## cyclo[BBB](ads) on Rh(111)
rev-vdW-DF2 results
remark: some starts fell apart, so it may be short-lived
nearest-neighbour B_ads–Rh_surf distance: 2.01 Å
largest B-B bond length inside the adsorbate: 1.86 Å